Simulation summary

At the r2SCAN+rVV10 level, a top Zn atom (originally bonded to 3 O) carrying 1 tfac (the surface has 1 H on its O atoms; tfac = trifluoroacetylacetonate) on clean (101̄0) facet of wurtzite-structure ZnO (surface unit cell of 1.34 nm²) shows a Bader charge of the Zn atom of 1.37 e, a total Bader charge of the ligands of -0.76 e, an outward displacement of the Zn atom of 0.43 Å, a length of the Zn atom's shortest bond to the surface of 1.94 Å and a number of the Zn atom's remaining bonds to the surface of 3.